Computed values

crystal, space group, method, "energy of mixing ΔE_mix (reference states: Cu3TaS4 and Cu3TaSe4, both in space group P-43m) [meV per atom]"
TaCu3Se3S, #160, PBEsol, -2.914